DFT results

| formula | space group | functional | magnetization M [μB/atom] |
|---|---|---|---|
| N2 Re1 Y1 | Pnma | revTPSS | 0.00 |